First-principles data

formula  space group  system  theory  remark  result
HfSi$_{2}$  Cmcm  no deviation from stoichiometry  PBEsol + transition-state theory with r2SCAN vibrations  the same calculation in r2SCAN missed its lab check on diffusion in compounds; a lower path may exist  Arrhenius activation energy at 300 °C of the net-transport (not tracer) diffusivity of whole formula units (along c) 4.09 eV; log10 of the net-transport (not tracer) diffusivity of whole formula units in cm²/s at 100 °C (along c) -55.6; log10 of the net-transport (not tracer) diffusivity of whole formula units in cm²/s at 300 °C (along c) -36.4; log10 of the net-transport (not tracer) diffusivity of whole formula units in cm²/s at 400 °C (along c) -31.0
wurtzite-type AlN with lithium substituted on 4.17% and tantalum on 4.17% of the cation sites  -  zero pressure, one Al$_{44}$Li$_{2}$Ta$_{2}$N$_{48}$ SQS  PBEsol  -  static permittivity perpendicular to c (at fixed strain) 8.75; static permittivity along c (at fixed strain) 11.08
clean (10$\bar{1}$0)-oriented GaN surface  -  reaction AlCl3(g) → AlCl2* + Cl* (dissociative adsorption; AlCl2 goes to the N atom and Cl to the Ga atom) at two top atoms that surface each other across a trough (bare Ga and bare N), in-plane supercell area 1.32 nm²  transition-state theory on rev-vdW-DF2//r2SCAN+rVV10  r2SCAN+rVV10 missed its lab check on barriers  log10 of the rate constant of crossing the barrier in s⁻¹ (from the adsorbed state, 700 °C) 11.0; log10 of the rate constant of crossing the barrier in s⁻¹ (from the adsorbed state, 900 °C) 11.2; log10 of the rate constant of crossing the barrier in s⁻¹ (from the adsorbed state, 1100 °C) 11.4
beta-Si$_{3}$N$_{4}$  -  silicon-on-nitrogen antisite defect ($\mathrm{Si_{N}}$), N sublattice position coordinated by 3 Si atoms, mean separation 1.73 Å, total spin magnetization 0 μB (charge state +1), 1 μB (charge state 0)  HSE06  one charge is never the lowest (negative U); such energies were too low in their lab check  vertical emission energy if radiative (electron capture at charge +1) 0.77 eV; vertical photoionization energy (electron release from charge 0) 3.43 eV; vertical emission energy if radiative (hole capture at charge 0) 2.34 eV; vertical photoionization energy (hole release from charge +1) 5.00 eV
4H-SiC  P6$_{3}$mc  nitrogen–vacancy complex ($\mathrm{N_{C}}$–$\mathrm{Vac_{C}}$), 4H polytype, charge 0, Cs symmetry, atom: the defect's N, with 3 Si as neighbours  HSE06 at r2SCAN's lattice  -  single-atom (Einstein) wavenumber (stiffest axis, with all other atoms held) 721 cm-1
Ru(0001) with 8.9 O/nm² on the terrace  -  etch step *RuO3 + *O → RuO4(g) (the Ru is an adatom, and takes O from the terrace), 1.01 nm² slab cell  transition-state theory on RPBE//r2SCAN+rVV10  not checked against measurements; a higher saddle may lie on the way; a lower path may exist; the products lie above the transition state  log10 of the rate constant of crossing the barrier in s⁻¹ (25 °C) -5.8; log10 of the rate constant of crossing the barrier in s⁻¹ (250 °C) 2.2; log10 of the rate constant of crossing the barrier in s⁻¹ (600 °C) 6.5
neutral Cd atom interacting with a neutral Lu atom in vacuum  -  zero of energy at infinitely separated atoms, lowest electronic state obtained  scalar-relativistic r2SCAN  not checked against measurements  interaction energy (1.5 Å apart) 30.70 eV; interaction energy (1.6 Å apart) 20.97 eV; interaction energy (1.8 Å apart) 10.05 eV; interaction energy (2 Å apart) 4.902 eV; interaction energy (2.2 Å apart) 2.266 eV; interaction energy (2.4 Å apart) 0.829 eV
N-doped Pca2₁ ZrO$_{2}$ with N substituting on 3.12% of the anion sublattice and compensating O vacancies on 1.56% of O sites  -  Zr$_{32}$O$_{61}$N$_{2}$ periodic cell, no epitaxial constraint, relaxed lattice  r²SCAN  not checked against measurements  Hill bulk modulus 209 GPa; Hill shear modulus 102 GPa
the gas-phase ion-pair formation e⁻ + Ta(NtBu)H3 → Ta(NtBu)H2⁺ + H⁻ + e⁻  -  -  B2GP-PLYP-D3(BJ)//ωB97X-D3(BJ)  not checked against measurements  thermochemical threshold energy at 0 K 9.68 eV
NO_ads → N_ads + O_ads on NiSi$_{2}$(111), Si-terminated  -  -  harmonic transition-state theory on RPBE//rev-vdW-DF2  -  log10 of the backward rate constant in s⁻¹ (300 °C, per site at unit coverages) -2.4
O₂Si-back-bonded Si dangling bond near the SiO$_{2}$/Si(001) interface of model 2  -  0.9 Å into the amorphous SiO2 from interface 1, total charge 0, reaction: Si• + H2 → Si-H + H  LC-ωPBE  one path at one site in one model; an end point may not be fully relaxed; the same calculation in HSE06 missed its lab check  energy of the initial state relative to the neutral dangling bond alone and H2 in the gas 0.02 eV; energy of the transition state relative to the neutral dangling bond alone and H2 in the gas 0.82 eV; energy of the final state relative to the neutral dangling bond alone and H2 in the gas 0.70 eV; reaction energy from separated reactants to separated products 0.68 eV
a-InGaZnO$_{4}$ (6.9 OH/nm²)  -  surface O atom (bonded to Zn and Ga, and to Zr of the adsorbate; 0.6 Å below the adsorbate-free surface's top heavy atom) beside reacted Zr(NMe2)4 (turned into C8H25N4Zr (with H from the slab, on Ga and O)), coverage 0.86 × 10¹⁴ cm⁻²  r2SCAN on r2SCAN+rVV10 geometries  one small patch, and a learned potential made the glass; the surface is metastable, as it has a lower form; other products may be lower  Bader charge of O (ground state) -1.29 e; Bader charge of O (with the core hole, counting its charge) -0.80 e
a-HfO$_{2}$ (6.7 OH/nm²)  -  Ti atom (bonded to 4 Cl, and to O of the surface) of intact adsorbed TiCl4, coverage 0.84 × 10¹⁴ cm⁻²  HSE06 ΔSCF on r2SCAN+rVV10 geometries  not checked against measurements; one small patch, and a learned potential made the glass; a bond of the surface opens; less sure for a transition metal in a compound  core-level Ti 2p3/2 binding-energy shift (relative to Ti bonded to 4 Cl in gaseous TiCl4) -2.87 eV
amorphous phase of In-Ga-Zn-O with 3:1:1 cation stoichiometry  -  O atom (bonded to 2 In and 1 Ga; 2.53 Å from the defect) at interstitial H (charge -1; as a hydroxyl; nearest metals Ga at 2.5 Å, In at 2.7 Å, In at 3.0 Å, In at 3.0 Å and In at 3.3 Å)  HSE06 on r2SCAN geometries  such values missed their lab check; a learned potential made the glass; it may ionize in a larger cell; metals trap two of the electrons, and in HSE06 such forms are almost never as stable as charge +1; includes a lasting rearrangement of the glass; the sign means little, as η is near 1  quadrupole coupling C_Q of ¹⁷O 3.85 MHz
amorphous SiO$_{2}$ sandwiched between two Pt(111) electrodes  -  O atom (bonded to 1 Si at 1.59 Å and 1 Pt at 2.00 Å with an angle of 132°; 1.8 Å into the amorphous SiO2 from the electrode's outer plane) in a stack  PBEsol ΔSCF on r2SCAN geometries  atoms' shifts narrowly missed their lab check; one small model of the interface; the stack has a lower, rebuilt form; the shift's zero is unsure by a few tenths of an eV  core-level O 1s binding-energy shift (relative to the mean line 3 to 5.5 Å from the metal in the amorphous SiO2) -2.46 eV; initial-state part of the O 1s shift (relative to the mean line 3 to 5.5 Å from the metal in the amorphous SiO2) -0.25 eV; final-state (screening) part of the O 1s shift (relative to the mean line 3 to 5.5 Å from the metal in the amorphous SiO2) -2.21 eV
the gas-phase reaction BMe2(CF3) → BMe2 + CF3  -  -  PBE0-D3(BJ)  not checked against measurements  bond dissociation enthalpy at 298 K 419.8 kJ/mol; reaction entropy at 298 K and 1 bar 171 J/(mol K)
ferroelectric Pca2_1 Hf$_{0.5}$Zr$_{0.5}$O$_{2}$(001) film sandwiched between Mo(110) electrodes under short-circuit conditions  -  8 cation monolayers of ordered alloy strained +2% biaxially, misfit taken up by straining the bcc Mo, atomically abrupt interfaces, no domain walls, polarization referred to the cubic fluorite structure  TASK on r2SCAN+rVV10 geometries  the same calculation in r2SCAN+rVV10 missed its lab check; includes any change in the interface's bonding  change in the electron barrier on polarization switching (pointing away from the electrode minus toward it) 0.11 eV
MgO(100) (initially clean) + 11.4 HF(ads) per nm²  -  removal of one surface atom as MgF2(g), 1.41 nm² slab cell  rev-vdW-DF2//r2SCAN+rVV10  not checked against measurements; a rebuilt layer, which a real surface needn't reach; an upper bound  removal energy (at the easiest site found, with any ligands taken from the surface) 5.08 eV
amorphous ternary oxide containing indium and zinc in a mole ratio of 1 to 5  -  O atom (neighbours Zn at 1.82 Å (which has 3 O), Zn at 1.96 Å (4 O), Zn at 1.99 Å (5 O); 2.85 Å from the defect) with the most spin in its sphere at an O vacancy (charge +1; the missing O was bonded to 1 In and 4 Zn; nearest metals Zn at 2.0 Å, Zn at 2.0 Å, Zn at 2.0 Å, In at 2.5 Å and Zn at 2.7 Å)  HSE06 on r2SCAN geometries  not checked against measurements; a learned potential made the glass; it may ionize in a larger cell; this form is never the stable one in HSE06  isotropic ¹⁷O hyperfine coupling -45.7 MHz; principal ¹⁷O hyperfine value (smallest in size) -28.3 MHz; principal ¹⁷O hyperfine value (middle in size) -28.7 MHz; principal ¹⁷O hyperfine value (largest in size) -80.0 MHz
neutral B atom interacting with a neutral Os atom in vacuum  -  lowest-lying electronic state obtained  scalar-relativistic r2SCAN  -  highest occupied orbital energy (0.5 Å apart) -3.60 eV; highest occupied orbital energy (0.6 Å apart) -3.77 eV; highest occupied orbital energy (0.7 Å apart) -4.00 eV; highest occupied orbital energy (0.8 Å apart) -4.19 eV; highest occupied orbital energy (0.9 Å apart) -4.55 eV; highest occupied orbital energy (1 Å apart) -4.56 eV
bare Mo(110)  -  reaction [C5H14NSi]* + HfCl4 → Cl* + [C5H14NSi]HfCl3* at a full inhibitor layer of (dimethylamino)trimethylsilane (bound by SiMe3(NMe2) → SiC5H14N* + ½ H2; 2.0 per nm²), 1.54 nm² cell  r2SCAN+rVV10  not checked against measurements  transition-state energy (relative to the separated reactants) 0.38 eV; activation barrier (from the adsorbed state) 0.83 eV; reaction energy (from the separated reactants to the adsorbed products) -0.02 eV
clean C54 TiSi$_{2}$(001) surface  -  F atom (in F4Mo; bonded to Mo, and to Ti of the surface; one of 2 alike) of reacted MoF6 (split into F4Mo (on Si and Ti) and 2 × F (on Ti)), coverage 0.64 × 10¹⁴ cm⁻²  r2SCAN on r2SCAN+rVV10 geometries  the thin slab distorts; the surface is metastable, as it has a lower form; other products may be lower  Bader charge of F (ground state) -0.71 e; Bader charge of F (with the core hole, counting its charge) -0.03 e; adsorbate's gain of Bader electrons with the core hole (which overstates the charge transfer) 0.62
orthorhombic ZrAl  Cmcm, orthorhombic  chlorine displaced off-center from the aluminum lattice site  r2SCAN + defect scattering theory  not checked against measurements  residual resistivity in the dilute limit (averaged over directions) 27.7 μΩ cm per at.%; residual resistivity in the dilute limit (along a) 11.6 μΩ cm per at.%; residual resistivity in the dilute limit (along b) 35.3 μΩ cm per at.%; residual resistivity in the dilute limit (along c) 36.2 μΩ cm per at.%
wurtzite BeO with 41.7% Zn on the cation sublattice  -  cell and ions relaxed to zero stress, one Be$_{28}$Zn$_{20}$O$_{48}$ SQS cell, single ferroelectric domain  LDA  not checked against measurements; uncertain, as one strain is very soft  piezoelectric constant d33 4.1 pm/V; piezoelectric constant d31 -2.2 pm/V; piezoelectric constant d15 -3.8 pm/V
V,N-codoped monoclinic Hf$_{0.5}$Zr$_{0.5}$O$_{2}$ (P21/c) with V on 6.25% of cation sites and N on 3.12% of anion sites  -  zero pressure, one Hf$_{15}$Zr$_{15}$V$_{2}$O$_{62}$N$_{2}$ SQS  r2SCAN+rVV10  -  effective coordination number of O 3.4; mean bond length of O 2.124 Å; effective coordination number of N 1.0; mean bond length of N 1.616 Å
Σ3 [1$\bar{1}$0] tilt ATGB in fcc Cu with (11 11 $\bar{1}$) and (115) terminating planes  -  -  RPBE  not checked against measurements; may depend on the cell's size  work of separation 2.32 J/m²
reaction Ti(CH3CH(CH3)O)2(NH3)* → Ti(CH3CH(CH3)O)(NH3)* + CH3CH(CH3)O* on N/Ti-terminated TiN(100)  -  -  RPBE//rev-vdW-DF2  this method puts whole depositions too far uphill  reaction energy (each species adsorbed separately) 1.27 eV
ZnO (P63mc) with Al on 1.39% of the Zn sites (5.9×10²⁰ cm⁻³)  -  periodic array of neutral dopants, at the undoped r2SCAN lattice, no spin-orbit coupling  TASK on r2SCAN geometries  not checked against measurements  number of free electrons per dopant 1
V_O in TaN(001)/a-HfO$_{2}$/TaN(001) with 4.8 additional O/nm²  -  site in the amorphous HfO$_{2}$ film with 3 Hf bonds, 4.1 Å from the electrode's outermost plane at interface 1, 8.0×10¹³ cm⁻²  r²SCAN  one site in one model; includes a wider rearrangement of the stack; not checked against measurements  formation energy at the electrode's Fermi level (against O2 molecules) 5.82 eV; scavenging energy to move this site's O into the electrode (negative if favourable) (in a vacancy of N that the electrode already has) 3.91 eV; energy to move this site's O to the nearer interface (negative if favourable) 2.36 eV
Be-substituted polar orthorhombic ZrO$_{2}$ with Be on 3.12% of cation sites and 1.56% of the O sites vacant to compensate it  -  coherently strained (111) film, +2% biaxial, disorder represented by one Zr$_{31}$BeO$_{63}$ quasirandom cell, single ferroelectric domain, 1-axis long, 3-axis parallel to the fluorite-referenced polarization  LDA  not checked against measurements  elastic constant C11 316 GPa; elastic constant C22 359 GPa; elastic constant C33 355 GPa; elastic constant C23 113 GPa; elastic constant C13 102 GPa; elastic constant C12 120 GPa
the gas-phase ion-pair formation e⁻ + ZnCl(NEt2) → ZnCl⁻ + NEt2⁺ (rearranged) + e⁻  -  -  ωB97M-V//ωB97X-D3(BJ)  not checked against measurements  thermochemical threshold energy at 0 K 5.90 eV
CoCp2 adsorbed on amorphous SiO2 with 4.1 Si-CH3 per nm²  -  adsorbed without dissociation, 0.69/nm²  ωB97M-V//r2SCAN+rVV10  not checked against measurements; one small patch, and a learned potential made the glass  adsorption energy (negative if bound) -0.57 eV